Computed values

VPt2Sb3 [Pm] | r²SCAN+rVV10 | formation enthalpy -0.5 eV atom⁻¹
Ca4P2Se [Pnma] | r2SCAN meta-GGA | formation enthalpy -1.5 eV atom⁻¹
CuMgCrTe3 [P3m1] | r²SCAN+rVV10 | formation enthalpy -0.5 eV atom⁻¹
VCu2Zn [I4/mmm, tetragonal] | r2SCAN meta-GGA | formation enthalpy -0.1 eV atom⁻¹
NiScGa2S5 [R3m, rhombohedral] | r²SCAN+rVV10 | formation enthalpy -1.1 eV atom⁻¹
Ni2GaAlS5 [P3m1] | r²SCAN+rVV10 | formation enthalpy -0.8 eV atom⁻¹
GaNbWO6 [P-421m, tetragonal] | r2SCAN meta-GGA | formation enthalpy -2.4 eV atom⁻¹
Ga(HF2)F2 [P21/m, monoclinic] | r²SCAN+rVV10 | formation enthalpy -2.5 eV atom⁻¹
Cu5FeO4 [P-1, triclinic] | HSE06 hybrid DFT | formation enthalpy -0.8 eV atom⁻¹
NbMoSn4 [P6222, hexagonal], spin-restricted | r2SCAN meta-GGA | formation enthalpy 0.0 eV atom⁻¹